Within ωB97M-V/SMD//B3LYP-D4, the first transition state in the aqueous cleavage of the Al-F bond of [AlF(H2O)4-F]⁺ by F⁻ (3 further explicit waters, etchant at 1 mol/L, a path on which the metal first binds the new group; at this point: Al-F forms) is found to have a Al-F Wiberg bond order (bond to the leaving group) of 0.52, an intrinsic atomic orbital charge on the central Al of 1.56 e, an intrinsic atomic orbital charge on the leaving F of -0.68 e and a Al-F Wiberg bond order (forming bond) of 0.11.

O interstitial in amorphous In-Zn-O (In:Zn = 1:5) (at a site where it rests at charge 0 as a peroxide ion, with O bonded to Zn at 1.96 Å, Zn at 2.01 Å, Zn at 2.17 Å, and O bonded to Zn at 2.05 Å, In at 2.20 Å) was studied in HSE06 (remark: a learned potential made the glass; not checked against measurements, and a related check on crystals missed; a single hole may be bound too weakly; one site in one model; a lower form of another sort isn't counted), where its transition level below conduction band (0/-1) equals 0.13 eV, its transition level below conduction band (-1/-2) equals 1.03 eV, its transition level above valence band (0/-1) equals 1.84 eV and its transition level above valence band (-1/-2) equals 0.94 eV.

Within harmonic transition-state theory on optB88-vdW//rev-vdW-DF2, POF3* dissociation to PF3* + O* at the (111) surface of iridium (remark: the same calculation in rev-vdW-DF2 missed its lab check on barriers) is found to have a log10 of the forward rate constant in s⁻¹ (200 °C) of 12.8, a log10 of the forward rate constant in s⁻¹ (300 °C) of 12.8, a log10 of the forward rate constant in s⁻¹ (400 °C) of 12.8, a log10 of the backward rate constant in s⁻¹ (300 °C, per site at unit coverages) of 5.7 and a log10 of the reaction probability per collision from the gas (300 °C) of -0.9.

Within r2SCAN, an N dangling bond bonded to two Si, close to the interface of Si3N4 on (001) Si (0.1 Å into the amorphous Si3N4 from interface 1, total charge +1, reaction: N-H → bare N + H in a nearby bond) (remark: one path at one site in one model; a carrier stays in the bands, so the reacting atoms have another charge; only H's modes are counted; not checked against measurements) is found to have a zero-point correction to the forward barrier (with hydrogen) of -0.167 eV, a zero-point correction to the forward barrier (with deuterium) of -0.118 eV, a zero-point correction to the reverse barrier (with hydrogen) of -0.067 eV, a zero-point correction to the reverse barrier (with deuterium) of -0.048 eV, a zero-point correction to the reaction energy (with hydrogen) of -0.100 eV and a zero-point correction to the reaction energy (with deuterium) of -0.071 eV.

O-deficient site (V_O) with added H close to the a-Al2O3/a-InGaZn4O7 interface (z = 1.0 Å into amorphous InGaZn4O7, with z = 0 at interface 1) was studied in r2SCAN (remark: one site in one model; a lower structure may be missing; the passivant doesn't stay bonded at the defect; includes a wider rearrangement of the stack; its depth differs with its charge; not checked against measurements), where its binding energy (positive if bound) relative to interstitial H 6.9 Å into the amorphous InGaZn4O7 (Fermi level at the VBM of amorphous InGaZn4O7) equals -0.68 eV, its binding energy (positive if bound) relative to interstitial H 6.9 Å into the amorphous InGaZn4O7 (Fermi level at mid-gap of amorphous InGaZn4O7) equals -0.68 eV and its binding energy (positive if bound) relative to interstitial H 6.9 Å into the amorphous InGaZn4O7 (Fermi level at the CBM of amorphous InGaZn4O7) equals -0.68 eV.

Mo(NH)(OH) adsorbed on Mo/N-terminated β-Mo2N(001) was studied in rev-vdW-DF2, where its shortest bond from adsorbate Mo to surface Mo equals 2.61 Å, its shortest bond from adsorbate N to surface Mo equals 2.07 Å, its shortest bond from adsorbate O to surface Mo equals 2.16 Å, its Mo-N bond length within the adsorbate equals 1.87 Å, its N-H bond length within the adsorbate equals 1.02 Å and its Mo-O bond length within the adsorbate equals 2.02 Å.

a 6-atom Cu cluster on Ru(0001), with a full layer of H in fcc hollows (lowest-energy structure found, unreacted with the surface) was studied in RPBE (remark: the same calculation in r2SCAN+rVV10 missed its lab check), where its binding energy per atom against isolated adatoms (positive if bound) equals 0.46 eV, its energy to detach one atom as an isolated adatom equals 0.57 eV, its energy per atom relative to the bulk metal equals 0.70 eV, its binding energy per atom against free atoms (positive if bound) equals 2.34 eV and its energy to split into adsorbed clusters of 3 and 3 atoms equals 0.50 eV.

polar orthorhombic Hf0.25Zr0.75O2 with Ce substituting for 6.25% of the cations (zero stress, single Zr23Hf7Ce2O64 SQS, homogeneous polarization switching via the tetragonal phase) was studied in HSE06 on r²SCAN+rVV10 geometries, where its computed band gap (at the transition state) equals 4.15 eV.

Within scalar-relativistic r²SCAN, the fluorine–niobium neutral-atom pair in isolation (lowest electronic state identified) is found to have an energy of the next electron configuration found above the lowest (0.7 Å apart) of 0.08 eV, an energy of the next electron configuration found above the lowest (0.8 Å apart) of 0.80 eV, an energy of the next electron configuration found above the lowest (0.9 Å apart) of 0.78 eV, an energy of the next electron configuration found above the lowest (1 Å apart) of 0.22 eV, an energy of the next electron configuration found above the lowest (1.1 Å apart) of 0.29 eV and an energy of the next electron configuration found above the lowest (1.2 Å apart) of 0.58 eV.

MgCu2-type SrAl2 (DFT-r2SCAN optimised crystal structure) was studied in r2SCAN, where its product ρλ of resistivity and mean free path (constant mean free path) equals 13.3 ×10⁻¹⁶ Ω m².

Within ωB97M-V//ωB97X-D3(BJ), the gas-phase reaction HfCpCl3 + Si(OH)2(OSiH3)2 → Hf(OSi(OH)(OSiH3)2)CpCl2 + HCl (second reactant: a molecular model of a geminal silanol; surface modeled: silica) is found to have a Eckart tunneling factor at the highest transition state (100 °C) of 1, a Eckart tunneling factor at the highest transition state (200 °C) of 1, a Eckart tunneling factor at the highest transition state (300 °C) of 1 and a Eckart tunneling factor at the highest transition state (400 °C) of 1.

Mn substituting for Nb at the unstable stacking fault for 1/2[1-11] slip on (110) in cubic Nb (space group Im-3m) was studied in r2SCAN, where its Bader charge of Mn (on the site nearest the fault plane) equals -0.37 e, its distance from Mn to its nearest atom (on the site nearest the fault plane) equals 2.76 Å, its Bader charge of Mn (far from the fault) equals -0.36 e, its distance from Mn to its nearest atom (far from the fault) equals 2.861 Å and its relaxation volume (far from the fault) equals -3.8 Å³.

Within B3LYP-D4/C-PCM, the second transition state in the aqueous cleavage of the Si-N bond of Si(NHSiH3)(NH2)2-NHSiH3 (a cluster model of silicon nitride) by HF (3 further explicit waters, etchant at 1 mol/L, associative path; at this point: 2 H transfers) is found to have a Si-N distance (bond to the leaving group) of 1.864 Å and a magnitude of the imaginary frequency of 894 cm-1.

near-interface oxygen vacancy in a-HfO2/a-InGaZn4O7 (layer: amorphous InGaZn4O7, distance from interface 1: 0.6 Å, bonded atoms: 1 Ga + 1 Hf + 1 Zn) was studied in HSE06 (remark: one site in one model), where its net spin moment (charge state 0) equals 0.00 μB and its shortest distance across the vacancy, Ga-Zn (charge state 0) equals 3.11 Å.

A free-standing [100] nanowire (d = 0.81 nm) of tetragonal As1 Nb1 (space group I4_1md) (modeled as a periodic Nb5As5 cell of 10 atoms) was studied in r2SCAN (remark: not checked against measurements), where its excess energy over the bulk crystal (0 K) equals 0.849 eV/atom and its excess energy per nominal surface area (0 K) equals 1.55 J/m².

Within LAK on r²SCAN geometries, an O atom (bonded to 1 In, 1 Ga and 2 Zn; 3.35 Å from the defect) at an O vacancy (charge +2; the missing O was bonded to 1 Ga and 2 Zn; nearest metals Zn at 2.2 Å, Ga at 2.5 Å, Zn at 2.8 Å, Ga at 3.1 Å and Ga at 3.5 Å) in amorphous InGaZnO4 (remark: such values missed their lab check; a learned potential made the glass) is found to have a quadrupole coupling C_Q of ¹⁷O of 4.41 MHz.